formula & symmetry & case & functional & remark & result \\
\hline
monoclinic zirconium(IV) oxide & No. 14 & C–C complex (CO–CO), charge -1, spin 1/2, on the O site with 4 Zr at a mean 2.21 Å and the O site with 3 Zr at a mean 2.09 Å, about C1 symmetry, nucleus: Zr with 6 O at 2.11 to 2.21 Å and 1 C at 2.41 Å, 2.95 Å from the atom with the most spin & DD-PBE0 on HSE06 geometries & not checked against measurements; this charge is never the stable one & quadrupole coupling eQVzz/h of ⁹¹Zr -20.3 MHz \\
HfZrO4 & Pc & Sc on Hf's site next to a vacancy of O, polar orthorhombic phase, Hf and Zr in alternate (001) planes, charge +2, spin 1/2, on the O site with 2 Hf and 1 Zr at a mean 2.11 Å, about C1 symmetry, nucleus: Zr with 7 O at 2.09 to 2.22 Å, 2.17 Å from the atom with the most spin & r²SCAN on HSE06 geometries & - & quadrupole coupling eQVzz/h of ⁹¹Zr 13.0 MHz; net spin on the atom (in its Voronoi cell) -0.013 electrons \\